gaseous WO(SiHClF)F3 was studied in ωB97X-D3(BJ), where its dipole moment equals 0.90 D.

Within r²SCAN on r²SCAN+rVV10 geometries, the reaction Si-N + H2 → Si-H + H-N of one molecule with one Si-N bond in glassy Si4O5N2 (one representative scissile bond of 1.71 Å making angles of 113° and 119° at N, first shells: 1 O and 3 N around the attacked Si, 3 Si around the leaving N) (remark: not checked against measurements; a learned potential made the glass) is found to have an E(pre-reaction complex) − E(empty glass) − E(free molecule) of 0.03 eV.

Within r²SCAN ΔSCF on r²SCAN+rVV10 geometries, an N atom (bonded to 2 C and Zr) of intact adsorbed Zr(NEtMe)4 on bare, distorted (100) surface of cubic TaN (coverage 0.65 × 10¹⁴ cm⁻²) (remark: not checked against measurements; the thin slab distorts; the surface is metastable, as it has a lower form; the slab is probably too thin, so it may be 0.4 eV off; the hole is probably overscreened in this small cell; a charge-transfer final state, so the main line may lie higher) is found to have a core-level N 1s binding-energy shift (relative to N bonded to 2 C and Zr in gaseous Zr(NEtMe)4, after adding the adsorbate-free surface's work function) of -0.61 eV and a final-state (screening) part of the N 1s shift (relative to N bonded to 2 C and Zr in gaseous Zr(NEtMe)4, after adding the adsorbate-free surface's work function) of -1.50 eV.

Within HSE06 (relaxed in HSE06), O_i in a-In-Ga-O (In:Ga = 1:1) (where the defect of charge 0 is a peroxide species, first O coordinated to Ga at 1.90 Å and In at 2.18 and 2.53 Å, second to In at 2.13 and 2.43 Å) (remark: a learned potential made the glass; not checked against measurements, and a related check on crystals missed; one site in one model; a lower form of another sort isn't counted) is found to have a charge-state transition level (1-/2-) under the CBM of 1.56 eV and a charge-state transition level (1-/2-) referenced to the VBM of 1.07 eV.

Within ωB97X-D3(BJ), the gas-phase reaction Hf(CH3)2Cp2 + SiH(NH2)3 → HfH(CH3)2Cp + Si(NH2)3(cyclo[CHCHCHCHCH]) (second reactant: a molecular model of a hydride on nitride; surface modeled: silicon nitride) is found to have a length of the new hafnium–hydrogen bond in the first reaction product of 1.88 Å, a Mayer bond index for the Hf-H bond formed in the first product of 0.96, a q_Hirshfeld(Hf) in product 1 of 0.61 e, a length of the newly formed Si–C bond in the second product of 1.91 Å, a MBO(Si–C) for the new bond in the second product of 0.92 and a Hirshfeld charge on Si in the second product of 0.45 e.

Within G0W0@ωB97X-D3(BJ)//ωB97X-D3(BJ), gaseous GeH3(SMe) (name: (methanethiolato)germane) (remark: not checked against measurements) is found to have an EB of occupied level 8 (numbered from the HOMO, degenerate levels grouped) of 20.8 eV and an EB of occupied level 9 (numbered from the HOMO, degenerate levels grouped) of 24.3 eV.

F⁻-induced scission of the Si-Br bond of the halogen-etched Si model cluster Si(SiH3)3-Br in water (without additional explicit water molecules, etchant 1 mol L⁻¹, direct path (no adduct)) was studied in r²SCAN-D4/SMD//B3LYP-D4 (remark: this method missed its lab check; no saddle was found, so a constrained structure stands in for it; with so few waters the separated reactants lie too high, so the etchant seems too reactive), where its Gibbs energy of activation Δ‡G at 25 °C referenced to the separated reactants (Si–F bond making, Si–Br bond breaking) equals 17.4 kJ/mol.

Within r²SCAN molecular dynamics, the recoil ejection of O from the surface of rearranged bare m-ZrO2 (001) (individual trajectory of oxygen recoiling perpendicularly outward from 1.62 Å below the slab's highest atom, initial kinetic energy 12.44 eV, 3 O–Zr bonds to the surface, 0 K, 1.07 nm² cell) is found to have an outward normal displacement of O at t = 40.57 fs of 3.53 Å, an outward normal displacement of O at t = 50.78 fs of 4.03 Å, an outward normal displacement of O at t = 62.64 fs of 4.51 Å, an outward normal displacement of O at t = 78.47 fs of 5.04 Å and an outward normal displacement of O at t = 96.2 fs of 5.53 Å.

An O atom (neighbours Ga at 1.89 Å (which has 5 O), In at 2.14 Å (6 O), In at 2.24 Å (4 O), In at 2.28 Å (6 O); 2.93 Å from the defect) at an O vacancy holding one H (charge 0; as H on metal; the missing O was bonded to 2 In and 1 Zn; nearest metals In at 1.9 Å, In at 2.1 Å, Zn at 2.1 Å, Ga at 3.3 Å and Zn at 3.4 Å) in a-InGaZnO4 obtained at a quenching rate of 3 K ps⁻¹ was studied in HSE06 on r²SCAN geometries (remark: a learned potential made the glass; it may ionize in a larger cell; this form is never the stable one in HSE06), where its site-projected s spin magnetisation (PAW sphere) equals 0.007 electrons and its atomic p spin population (PAW sphere) equals 0.032 electrons.

Within r²SCAN + Landauer transport, Co at the Σ3 (112) symmetric tilt boundary with a [1-10] tilt axis in fcc rhodium (Rh-site substitution, solute areal density 1.41 nm⁻²) (remark: this method missed its lab check on pure metals' clean boundaries; what a magnetic solute adds depends strongly on the functional; may not be converged) is found to have a spin-resolved specific resistance (spin up) of 0.781 fΩ m² and a specific resistance, ↓ spin channel only of 0.812 fΩ m².

Within PBEsol, the band of the Hf-N stretch of N bonded to two C and Hf (mixed with the rock of CH3 bonded to N; symmetric N-C stretch of CH3 bonded to N; one mode per cell) at the reacting site after the step O-Hf(C5H5)(NMe2)2* → O-HfH(C5H5)(NMe2)* + MeN=CH2 (earlier: HfCp(NMe2)3 binds at O-H and loses NMe2 as HNMe2) on α-cristobalite SiO2(101) with a single-silanol density of 4.9 nm⁻² (1.6 nm² surface cell) (remark: not checked against measurements; the product may have lower forms; rough, from few k-points) is found to have a per-cell infrared absorption intensity summed over x and y in the surface plane of 10 km/mol.

RuO2 (space group P42/mnm) (rutile-type structure, in tension along [001], other stresses relaxed) was studied in r2SCAN (remark: past the first instability in r2SCAN), where its lowest phonon frequency at 15% tensile strain (small-supercell wavevectors, translational modes excluded, negative if imaginary) equals -2.91 THz and its lowest phonon frequency at 17.5% tensile strain (small-supercell wavevectors, translational modes excluded, negative if imaginary) equals -4.64 THz.

Within r2SCAN, the O–La complex (O_{i}–La_{Al}) in α-Al2O3 (space group R-3c, rhombohedral) (net charge -2 e) is found to have a net Bader charge of one oxygen atom located 1.2 Å from the centre of the defect of -1.59 e, a q_Bader(O) averaged over 2 atoms 1.6 Å from the defect center of -1.65 e, a q_Bader(Al) averaged over 2 atoms 1.6 Å from the defect center of 2.50 e, a net Bader charge of one aluminum atom located 1.9 Å from the centre of the defect of 2.51 e, a net Bader charge of one aluminum atom located 2.4 Å from the centre of the defect of 2.51 e and a net Bader charge of one oxygen atom located 2.7 Å from the centre of the defect of -1.67 e.

Within LDA, 6L MoS2 (AbA/BcB/CaC/AbA/CaC/AbA) (stacking sequence read from the bottom up, capital letters denote anions) (remark: not checked against measurements; the LDA lacks long-range dispersion) is found to have an interlayer binding energy per interface of 12.56 meV Å⁻².

An O atom (bonded to 2 Ga and 1 Zn at 1.84 to 2.01 Å) (the lower in coupling of 2 such) in non-crystalline Ga-Zn oxide of metal composition Ga:Zn = 1:1 (defect-free quenched configuration #8) was studied in r2SCAN (remark: such values missed their lab check; a learned potential made the glass; the sign means little, as η is near 1), where its electric quadrupole coupling constant C_Q of the O-17 nucleus equals -5.16 MHz and its asymmetry parameter η of the electric field gradient tensor equals 0.94.

the oxygen interstitial (O_i) in the vicinity of the bixbyite In2O3(001)–amorphous Al2O3 interface (7.5 Å into the bixbyite In2O3 from interface 1, bonded to 1 In + 2 O at charge +2, bonded to 4 In at charge -2) was studied in HSE06 (remark: one site in one model; this method missed its lab check), where its A_iso(17O) of the atom with the highest spin population, q = +1 equals -52.5 MHz.

Within LAK with a full core hole on r²SCAN geometries, an O atom (neighbours Zn at 2.03 Å (which has 4 O), Zn at 2.08 Å (4 O), In at 2.09 Å (5 O), In at 2.17 Å (5 O); 3.36 Å from the defect) at an O vacancy (charge +2; the missing O was bonded to 3 In; nearest metals In at 2.0 Å, In at 2.3 Å, Zn at 3.3 Å, In at 3.3 Å and In at 3.6 Å) in non-crystalline In-Zn oxide of metal composition In:Zn = 2:1 (broadened by 1 eV, energy scale aligned to the experimental peak of ZnO) (remark: not checked against measurements; a learned potential made the glass; the structure isn't a minimum in HSE06; includes a lasting rearrangement of the glass) is found to have a maximum cross-section σ_max of the 1st of 5 O K-edge absorption peaks of 0.89 Mb, an O K-edge absorption cross section at the 2nd of 5 peaks of 0.73 Mb, a maximum cross-section of the 3rd of 5 peaks in the O K-edge absorption spectrum of 0.69 Mb, an O K-edge NEXAFS peak height (absolute cross section, 4th of 5 peaks) of 0.39 Mb and an O K-edge NEXAFS peak height (absolute cross section, 5th of 5 peaks) of 0.40 Mb.

an MFM capacitor at V = 0 (film: Pca21 Hf0.5Zr0.5O2 (001), both electrodes: RuO2 (100) with O termination) (8 cation planes thick, ordered alloy, rutile RuO2 strained to fit the film, abrupt single-domain model, polarization counted from cubic fluorite, with 1/2 O added and 1/2 H added for each outermost cation at its top interface, polarized away from the top interface) was studied in PBEsol with a finer k-mesh on r²SCAN+rVV10 geometries (remark: the same calculation in HSE06 missed its lab check; sensitive to spin; the film became distorted at an interface), where its Schottky barrier for electrons ΦBn (P away from the contact) equals 3.33 eV, its electron barrier Φe at the interface with positive bound polarization charge equals 1.84 eV, its EF − EV at the interface that the polarisation points away from equals 0.71 eV and its hole SBH at the interface on the head side of the polarization vector equals 2.20 eV.

Within HSE06, a Rh interstitial (Rh_{i}) in GaN (charge +2, spin 1/2, about Cs symmetry, nucleus: Rh with 6 N at 2.15 to 2.41 Å and 6 Ga at 2.29 to 2.72 Å, part of the defect and with the most spin) (remark: transition-metal guests' couplings missed their lab check; the orbital term is left out, and may be large) is found to have a smallest-magnitude principal value of the ¹⁰³Rh hyperfine tensor of -4.87 MHz, a principal component of the ¹⁰³Rh A tensor intermediate in absolute value of 58.5 MHz, a largest-magnitude principal value of the ¹⁰³Rh hyperfine tensor of 61.0 MHz and an A_iso,cp(¹⁰³Rh) of 13.9 MHz.

Within r2SCAN, an O atom (bonded to 3 In and 1 Ga; 3.15 Å from the defect) at interstitial H (charge -1; as a hydroxyl; nearest metals In at 2.5 Å, Ga at 2.7 Å, In at 2.8 Å, In at 2.8 Å and Ga at 2.9 Å) in non-crystalline In-Ga oxide of metal composition In:Ga = 2:1 (remark: such values missed their lab check; a learned potential made the glass; it may ionize in a larger cell; metals trap two of the electrons, and in HSE06 such forms are almost never as stable as charge +1; includes a lasting rearrangement of the glass) is found to have an electric quadrupole coupling constant C_Q of the O-17 nucleus of 2.57 MHz and an asymmetry parameter η of the electric field gradient tensor of 0.66.

Within r²SCAN+rVV10, the reaction AlCl3 → AlCl2* + Cl* (dissociative adsorption) on bare TiN(100) (1.16 nm² cell) (remark: this method missed its lab check on barriers; its electronic state is in doubt) is found to have a transition-state energy relative to the adsorbed state of 1.19 eV.

H_i in a-In-Sn-O (In:Sn = 9:1) (Fermi level at the conduction band edge, relative to ½H2) was studied in DD-PBE0 (remark: a learned potential made the glass; not checked against measurements), where its SD of E_form over sites (charge state +1) equals 0.16 eV and its σ(E_form) over sites (q = -1, hydride only at q = -1) equals 0.28 eV.

a Si dangling bond (backed by three C) with N in place of the Si near the interface of SiO2 on the polar faces of 4H-SiC (model 3) (0.7 Å from the SiO2/4H-SiC(0001) Si-face interface (interface 1), on the 4H-SiC side) was studied in HSE06 (remark: one site in one model), where its net spin magnetic moment in charge state -1 equals 1 Bohr magnetons, its nearest-neighbor distance of the N atom, to C, charge state -1 equals 1.491 Å, its intrinsic atomic orbital (IAO) partial charge of N in charge state -1 equals -0.34 e and its largest local magnetic moment by Hirshfeld analysis, on N, charge state -1 equals 0.52 Bohr magnetons.

Within DD-r²SCAN, vanadium at the Si position next to B at the Si position in 4H-SiC (space group P63mc, hexagonal) (minimum-energy configuration at every charge state) (remark: not checked against measurements) is found to have a minimum principal component of the elastic dipole tensor, charge state -1, Fermi level at the valence band maximum (positive for expansion) of -5.0 eV, a median eigenvalue of Pij for q = -1 and EF = Ev (positive = lattice expansion) of -3.9 eV and a maximum eigenvalue of the elastic dipole tensor Pij for q = -1 and EF = E_VBM (positive = expansive) of -1.8 eV.

Within PBE0-D3(BJ) on a saddle from the learned potential OrbMol-v2, the formation of Zr(SiF3)F3 from ZrF4 and SiF2 via gas-phase insertion (remark: not checked against measurements; DFT didn't confirm this saddle) is found to have a TS electronic energy relative to the isolated reactants (singlet surface, step 2 of 2) of -59.7 kJ/mol.

Within RPBE//r²SCAN+rVV10, the reaction Ga(CH3CN)* + 3 F* → Ga vacancy + GaF3(CH3CN)(g) at a top Ga atom (originally bonded to 5 F) on GaF3(01-12) at its fivefold site (2.01 nm² cell) (remark: not checked against measurements) is found to have a desorption energy (E_des) of the etch product of 2.37 eV.

Within HSE06-D3(BJ)//r²SCAN+rVV10, the etch step (*Ge)SiH3 + H2O(g) → *GeH + SiH3(OH)(g) (H2O breaking the last Si-Ge back bond) on (111)-oriented germanium in which every top surface atom carries one H atom (cell area 1.25 nm²) (remark: not checked against measurements) is found to have a ΔE_ads prior to reaction (< 0 when bound) of -0.11 eV, a reaction energy from separated reactants to separated products of -0.15 eV, a reaction energy before product desorption (relative to isolated reactants) of -0.43 eV and a desorption energy E_des of the volatile product of 0.28 eV.

Within ωB97M-V//r²SCAN+rVV10, the reaction Sc(OCH3)2* + F* + CH3OH(g) → Sc(OCH3)3* + HF(g) at a top Sc atom (originally bonded to 6 F) on ScF3 (100) facet at its site of sixfold coordination (1.62 nm² supercell) (remark: not checked against measurements) is found to have a ΔE of ligand uptake of 0.53 eV.

Within HSE06 on r²SCAN geometries, an O atom (bonded to 2 Ga and 1 Zn at 1.84 to 2.07 Å) (the higher in coupling of 2 such) in non-crystalline Ga-Zn oxide of metal composition Ga:Zn = 2:1 (defect-free quenched configuration #5) (remark: such values missed their lab check; a learned potential made the glass) is found to have an electric quadrupole coupling constant C_Q of the O-17 nucleus of 5.65 MHz.

Within HSE06, Ge on Al's site next to interstitial H in wurtzite AlN (space group P63mc) (charge +1, spin 1/2, about Cs symmetry, nucleus: Al with 4 N at 1.88 to 1.90 Å, 3.96 Å from the atom with the most spin) (remark: this charge is never the stable one) is found to have a ²⁷Al quadrupolar coupling constant of 1.92 MHz, a ηQ of 0.75, a Voronoi atomic spin population ρ of 0.012 electrons, a l = 0 projected spin population in the atom's PAW sphere of 0.003 electrons, a PAW-sphere p spin population of the atom of 0.006 electrons and a d-projected spin magnetization within the atom's PAW sphere of 0.002 electrons.

Within RPBE on r²SCAN geometries, amorphous ZrB2 with one Zr atom replaced by Mg (site average) (remark: not checked against measurements; a learned potential made the glass; sites were chosen for an easy hop of the host's atom) is found to have an impurity–vacancy binding energy with a neighboring V_Zr (positive values mean attraction) of 0.18 eV, an energy barrier for hopping into an adjacent Zr vacancy of 0.41 eV and a Q − Q_self for the vacancy hop, with Zr as the self-diffusing atom (barrier difference less binding) of -1.09 eV.

Within LDA, HfO2, tetragonal, S.G. P42/nmc, cation sites 6.25% Al and 6.25% Ta (epitaxially strained to the (001) plane of the polar phase at +2% biaxial strain, in its own lowest-energy orientation, single Hf28Al2Ta2O64 SQS) (remark: the same calculation in r2SCAN+rVV10 missed its lab check; the tetragonal cell is distorted, and is tetragonal only on average) is found to have an E − E(monoclinic film) of 104.1 meV per formula unit.